PdNi₅ in P3̄m1, (101̄0)-oriented surface, thickness t = 6.6 Å by LDA -> DOS within ~0.2 eV of E_F 1.850 states/eV per atom, spin polarisation near the Fermi level -75.99 %, maximum local spin moment 0.814 Bohr magnetons
Ba2SrGa in P4/mmm, Rb substituting for Ba, 1 in 16 by r2SCAN -> DOS within ~0.4 eV of E_F 0.958 states/eV per atom
Sc₅GaN₆ in C2/m, neutral nitrogen monovacancy (site 2 of 2), 36 atoms/cell by r2SCAN -> average outward relaxation of the first-neighbor shell around the defect 0.062 angstrom, largest displacement of a host atom 0.132 angstrom
Ti4Nb2Ni9 in Cm by r2SCAN+rVV10 -> E_form -0.26 eV atom⁻¹
Si6Ge5C in P31m by PBEsol -> bulk elastic modulus 95 GPa
HgZn7Se8 in Pm, neutral Se vacancy (site 5 of 8), 32-atom cell, from the pure elements by r2SCAN -> formation energy 2.30 eV
Mg₂Cd₅ZnS₈ in Cm, neutral sulfur monovacancy (site 6 of 8), 32 atoms/cell by HISS+SOC -> theoretical largest gap near E_F 2.642 eV, theoretical occupied-unoccupied gap 2.642 eV
ZrAg₂In in Fm3̄m, neutral zirconium monovacancy, 32 atoms/cell by PBEsol -> DOS within ~0.4 eV of E_F 0.352 states/eV per atom